TaP₃ (tantalum phosphide) in Imm2, #44 by DFT (r2SCAN) => λ at the reflectance dip 570 nm, minimum reflectance of the dip 40 %